Calculated properties

formula; case; theory; remark; thermochemical threshold at 0 K [eV]
the gas-phase dissociative electron attachment e⁻ + nBuOH → nBu⁻ + OH; parent molecule: 1-butanol; CCSD(T)//ωB97X-D3(BJ); not checked against measurements; 3.96
the gas-phase dissociative ionization e⁻ + Co(SiCl3)(CO)2 → Co(CO)2⁺ + SiCl3 + 2 e⁻; -; ωB97M-V//ωB97X-D3(BJ); "not checked against measurements; a ground state's spin is unsure"; 8.96
the gas-phase dissociative ionization e⁻ + MoF5(NHMe) → MoF4(NHMe)⁺ + F + 2 e⁻; -; r2SCAN-D4//ωB97X-D3(BJ); not checked against measurements; 12.44
gas-phase ion-pair formation e⁻ + SnMeI2 → SnI2⁻ + CH3⁺ + e⁻; -; CCSD(T)//ωB97X-D3(BJ); not checked against measurements; 8.97
gas-phase dissociative electron attachment e⁻ + Ir(MeCp)2 → Ir(MeCp)⁻ + MeCp; -; PBE0-D3(BJ)//ωB97X-D3(BJ); not checked against measurements; 3.52
the gas-phase ion-pair formation e⁻ + InMe2(vinyl) → InMe(vinyl)⁺ + CH3⁻ + e⁻; -; B2GP-PLYP-D3(BJ)//ωB97X-D3(BJ); not checked against measurements; 8.55
the gas-phase dissociative ionization e⁻ + GaF3(OMe2) → GaF2(OMe2) + F⁺ + 2 e⁻; -; PBE0-D3(BJ)//ωB97X-D3(BJ); not checked against measurements; 22.83
gas-phase dissociative ionization e⁻ + ZnMe2(PH3) → ZnMe2⁺ + PH3 + 2 e⁻; -; B2GP-PLYP-D3(BJ)//ωB97X-D3(BJ); not checked against measurements; 8.98
dissociative electron attachment to gas-phase SiCl3Br yielding SiCl3⁻ + Br; -; r2SCAN-D4//ωB97X-D3(BJ); not checked against measurements; 1.12
gas-phase ion-pair formation e⁻ + GaCl2(NEt2) → GaCl2⁻ + NEt2⁺ (rearranged) + e⁻; -; ωB97M-V//ωB97X-D3(BJ); not checked against measurements; 5.09
dissociative electron attachment to gas-phase BH2F yielding BH2⁻ + F; -; CCSD(T)//ωB97X-D3(BJ); "not checked against measurements; a ground state's spin is unsure"; 7.01
electron-attachment-induced cleavage of vapor-phase AlCl(NH2) into neutral Al(NH2) and the atomic chlorine anion; -; ωB97M-V//ωB97X-D3(BJ); not checked against measurements; -0.42
gas-phase dissociative electron attachment e⁻ + FeCp2 → FeCp⁻ + Cp; -; r2SCAN-D4//ωB97X-D3(BJ); not checked against measurements; 3.75
gas-phase dissociative ionization e⁻ + MoO(Me-amd)2 → MoO(Me-amd)⁺ + Me-amd + 2 e⁻; Me-amd: N,N'-dimethylacetamidinato; PBE0-D3(BJ)//ωB97X-D3(BJ); not checked against measurements; 10.87
gas-phase ion-pair formation e⁻ + AlPhCl → AlPh⁺ + Cl⁻ + e⁻; -; CCSD(T)//ωB97X-D3(BJ); not checked against measurements; 7.72
the gas-phase ion-pair formation e⁻ + NCl2Br → NCl2⁺ + Br⁻ + e⁻; -; B2GP-PLYP-D3(BJ)//ωB97X-D3(BJ); not checked against measurements; 7.77
the gas-phase dissociative ionization e⁻ + Ru(C6H6) → Ru⁺ + C6H6 + 2 e⁻; -; ωB97M-V//ωB97X-D3(BJ); "not checked against measurements; unsure, as CCSD(T) disagrees; an atom's spin-orbit lowering may be too small"; 8.79
the gas-phase dissociative electron attachment e⁻ + SnH3Cl → SnH3 + Cl⁻; -; B2GP-PLYP-D3(BJ)//ωB97X-D3(BJ); not checked against measurements; 0.41
the gas-phase dissociative ionization e⁻ + tBuSH → CH3C(CH2)(CH3)SH + H⁺ + 2 e⁻; parent molecule: tert-butanethiol; r2SCAN-D4//ωB97X-D3(BJ); not checked against measurements; 17.63
gas-phase ion-pair formation e⁻ + Ta(NtBu)(NEt2)2 → Ta(NtBu)(NEt2)⁻ + NEt2⁺ (rearranged) + e⁻; -; B2GP-PLYP-D3(BJ)//ωB97X-D3(BJ); not checked against measurements; 8.57
gas-phase dissociative electron attachment e⁻ + HfI(NMe2)3 → HfI(NMe2)2 + NMe2⁻; -; PBE0-D3(BJ)//ωB97X-D3(BJ); not checked against measurements; 3.73
the gas-phase ion-pair formation e⁻ + Y(SiH3)3 → Y(SiH3)2⁺ + SiH3⁻ + e⁻; -; B2GP-PLYP-D3(BJ)//ωB97X-D3(BJ); "not checked against measurements; a ground state's spin is unsure"; 7.28
gas-phase dissociative electron attachment e⁻ + W(NMe2) → W⁻ + NMe2; -; PBE0-D3(BJ)//ωB97X-D3(BJ); not checked against measurements; 2.38
dissociative electron ionisation of an isolated CoCl2 molecule into CoCl⁺, atomic chlorine and 2 outgoing electrons; -; B2GP-PLYP-D3(BJ)//ωB97X-D3(BJ); not checked against measurements; 12.85